Simulation summary

Mn₂PdPtTe₈ [C2/m]; BEEF-vdW; calculated band gap 0.00 eV
VCrCl4I2 [C2/m]; HSE12 (remark: not the ground state); calculated band gap 2.26 eV